- outward diffusive transport of H at the mixed Si–Ti termination of Ti5Si3(0001), weakest-bound of 5 H adatoms per supercell (10.4 atoms/nm²), from its preferred site 2.15 to 4.3 Å below the surface to its preferred subsurface site in the top 2.15 Å, others still adsorbed: rev-vdW-DF2 (remark: not checked against measurements) overall barrier (without zero-point energy) 0.34 eV, zero-point correction to the barrier 0.05 eV, rate prefactor (300 °C) 7e+12 s⁻¹
- slab model of the orthorhombic Pca21 Hf0.5Zr0.5O2 (100) surface (free-standing, 6 cation layers), P along c, Hf/Zr alternating planes, 1×2, bare, 1×Zn_Hf and 1×V_O per 51 Å² cell, dopants in cation layer 2 from the undoped film's lower-vacuum-level face: one-shot HSE06 on r2SCAN+rVV10 orbitals and geometries (remark: not checked against measurements) solution energy (taking up wurtzite ZnO and giving off monoclinic HfO2) 0.869 eV per Zn
- Mg-Zr co-doped h-BN-like AlN (8.33% Mg, 8.33% Zr of cation sites), constrained to be planar, on a wurtzite-phase (0001) template at +2% epitaxial strain, single quasirandom Al40Mg4Zr4N48 supercell: r2SCAN+rVV10 (remark: not checked against measurements) lattice constant a 3.238 Å, lattice constant c 4.386 Å
- SiO2 on Si0.75Ge0.25(001) strained to Si, Si vacancy (charge -2; 8.9 Å into the Si0.75Ge0.25 from the interface; nearest its centre are Si at 1.2 Å, Si at 2.1 Å and Si at 2.1 Å) in a stack: PBEsol on HSE06 geometries (remark: atoms' shifts narrowly missed their lab check; one small model of the interface; the alloy is an ordered stand-in) initial-state Si 2p binding-energy shift caused by the defect (one atom 1.2 Å from the defect's centre) 0.45 eV, initial-state Si 2p binding-energy shift caused by the defect (mean over 2 atoms 2.1 Å from the defect's centre) -0.56 eV, initial-state Ge 2p binding-energy shift caused by the defect (one atom 2.1 Å from the defect's centre) -0.70 eV, initial-state Si 2p binding-energy shift caused by the defect (one atom 3.5 Å from the defect's centre) -0.48 eV, initial-state Ge 2p binding-energy shift caused by the defect (one atom 3.5 Å from the defect's centre) -0.77 eV, initial-state Si 2p binding-energy shift caused by the defect (one atom 3.6 Å from the defect's centre, the lower in value of 2 sorts there) -0.42 eV
- 3C-SiC (F-43m) with O on 6.25% of the Si sites (3.0×10²¹ cm⁻³), periodic array of neutral dopants, at the undoped r2SCAN lattice, site symmetry mm2, no spin-orbit coupling: r2SCAN (remark: not checked against measurements) computed mean energy of the second-lowest majority-spin impurity band in the gap (above the valence band edge) 0.51 eV, computed bottom of the second-lowest majority-spin impurity band in the gap (above the valence band edge) 0.36 eV, computed top of the second-lowest majority-spin impurity band in the gap (above the valence band edge) 0.70 eV, filling of the second-lowest majority-spin impurity band in the gap 100 %, share on O of the second-lowest majority-spin impurity band in the gap 22 %, share on O's neighbors of the second-lowest majority-spin impurity band in the gap 44 %
- clean Cu(111), C atom (in C8H13Pt; bonded to H, 2 C and Pt; one of 4 alike) of the adsorbed product of the step Pt(MeCp)Me3 → Pt(MeCp)Me2* + Me*, θ = 1.14 nm⁻²: r2SCAN ΔSCF on r2SCAN+rVV10 geometries (remark: its lab check passed, but had no case like this; the product may have lower forms; the hole is probably overscreened in this small cell; a charge-transfer final state, so the main line may lie higher) core-level C 1s binding energy (from the Fermi level, calibrated to one measured line) 284.52 eV
- amorphous In-Ga-Zn oxide (In:Ga:Zn = 1:2:1), In atom (with a share of the trapped electrons; neighbours O at 2.16, 2.24, 2.26, 2.48 and 2.49 Å; nearest metal Ga at 2.72 Å; 2.92 Å from the defect) at interstitial H (charge -1; as a hydroxyl; nearest metals Ga at 2.3 Å, Ga at 2.4 Å, In at 2.5 Å, Ga at 2.6 Å and In at 2.9 Å): r2SCAN (remark: such values missed their lab check, which had only other elements; a learned potential made the glass; metals trap two of the electrons, and in HSE06 such forms are almost never as stable as charge +1; includes a lasting rearrangement of the glass) quadrupole coupling C_Q of ¹¹⁵In -262 MHz, field-gradient asymmetry η 0.21
- zinc-blende gallium arsenide (space group F-43m), boron-for-gallium substitution paired with a magnesium-for-gallium substitution, charge -1, Cs symmetry, local vibrational mode: the 2nd highest of 6: r2SCAN harmonic wavenumber 489 cm-1, harmonic wavenumber (64-site cell, one k-point) 496 cm-1, harmonic wavenumber (¹⁰B in place of ¹¹B at the defect's B) 511 cm-1